Simulation summary

compound	space group	case	method	surface relaxation Δz of the outer O atoms (relative to the slab center, outward positive) [angstrom]
SrP₂O₆(010) surface	P2₁/c	outermost layer O, subsurface PO, O, O and P	DFT-r2SCAN	-0.16